Calculated properties

Ge₃Si₂C₃ [Fmm2, #42] by MACE-MPA-0 (machine-learned potential) (remark: without LO-TO splitting) => highest phonon wavenumber at q = 0 (without LO–TO splitting) 595 cm^-1
D022 niobium trialuminide, -1.5% [100] uniaxial strain by PET-OMat-S (machine-learned potential) => elastic strain energy 1.934 meV per atom, σ (uniaxial, tension positive) -2.564 GPa